HSE06 + one-dimensional multiphonon theory gives a pair made of a vacancy on the N sublattice and a Fe dopant on a Ga site in GaN (gallium mononitride) (net magnetization 4 μB (q = 0), 3 μB (q = -1)) (remark: a real capture probably passes through an excited state; other routes probably dominate; such values missed their lab check badly, and real capture can be far faster) a σ_p (direct multiphonon, 450 K, q = -1) of 5.7e-23 cm², a direct multiphonon hole capture coefficient at 300 K for the defect in charge state -1 of 3e-17 cm³/s and a local Arrhenius activation energy of the cross-section for capturing a hole at charge -1, near 300 K of 0.16 eV.